Formula & Space group & Functional & Remark & Formation energy from the elements [eV atom⁻¹] & experimental value \\
\hline
ordered Sn$_{0.125}$Ge$_{0.125}$Si$_{0.75}$ & P-42m, No. 111 & PET-OMAD-S (machine-learned potential) & - & 0.07 & - \\
GeO$_2$ & P2$_1$/c, No. 14 & HSE & doubtful: it includes the strain energy of another functional's geometry & -1.68 & GeO2 (phase not stated): formation enthalpy -131.7 kcal/mol (298 K) \\
SrAu$_2$Te$_2$ & I4/mmm, No. 139 & r²SCAN & - & -0.62 & - \\
Ti$_2$TaGeSi$_5$ & C2, No. 5 & r²SCAN & - & -0.47 & - \\